rhombohedral SrB2PtO6 in R-3 by r2SCAN meta-GGA => hole mass (harmonic mean over directions) 2.219 m_e
orthorhombic Ba4BiI5 in Immm, +2.25% shear strain between [010] and [001] by evGW@r2SCAN => theoretical band gap 2.78 eV
tetragonal CoAu4Mg3 in I4/mmm by DFT-LDA => density of states within about 0.2 eV of the Fermi level 0.715 states/eV per atom, spin polarisation near the Fermi level -58.86 %, largest spin moment on one atom 1.533 μB
tetragonal La2VAlO6 in P4/mmm by DFT (PBEsol) => bulk modulus 206 GPa
AlGa in Cmcm by HSE06 hybrid DFT (remark: doubtful: it relaxed to a cell whose proportions differ from the given one's by over 8%; without LO-TO splitting) => top optical phonon 277 cm⁻¹
monoclinic NiPd7Al8 in Cm by r2SCAN meta-GGA => mean distance from the Ni site to its 12 nearest neighbours 2.757 Å
tetragonal FeIr2Ga3 in P4/mmm by HSE06 hybrid DFT => volume 13.0 Å³ per atom
tetragonal PdNi2Zn in P4/mmm, on the lattice of PdNi2Al by DFT (PBEsol) => density of states within about 0.2 eV of the Fermi level 0.992 states/eV per atom, mean Fermi velocity 2.875 10⁵ m/s, spin polarisation near the Fermi level -40.12 %, shear modulus (Hill average) 66.09 GPa, Young's modulus (Hill average) 177.8 GPa, elastic constant C11 235.3 GPa
monoclinic Ba2Cu2Cd2S5 in C2/m by AM05 (remark: doubtful: it includes the strain energy of another functional's geometry) => energy of formation -0.99 eV per atom
open-framework elemental silicon (Si24), -0.8% uniaxial strain along [001] by GFN1-xTB (tight binding) => theoretical band gap 0.46 eV [expt.: unstrained Si (open-framework Si24, Cmcm): band gap 1.3 eV (quasidirect)]
orthorhombic Ti3Ru3IrPt2Sn3 in Imm2, +1.5% uniaxial strain along [100] by r2SCAN meta-GGA => energy relative to the unstrained cell 1.791 meV/atom, uniaxial stress, positive in tension 2.480 GPa
MoSn2S4Se2 in C2/m, +1% biaxial strain in the (001) plane by PBEsol+DMFT => largest lasting moment of a d shell in the paramagnet 1.431 μB, largest instantaneous moment of a d shell 2.194 μB
monoclinic MnTa2Se4 in C2/m by PET-OMat-S (machine-learned potential) => bulk modulus 67 GPa
tetragonal Co2NiGe in P4/mmm by DFT-LDA (remark: doubtful: it relaxed to a cell whose proportions differ from the given one's by over 8%) => density of states within about 0.2 eV of the Fermi level 1.342 states/eV per atom, mean Fermi velocity 1.865 10⁵ m/s, largest spin moment on one atom 0.001 μB
GaSF in P3m1, at 1 GPa by QSGW => theoretical band gap 6.18 eV
orthorhombic CH2ClI in Pna21 by HSE06+D3(BJ) => mean electron mass 1.37 electron masses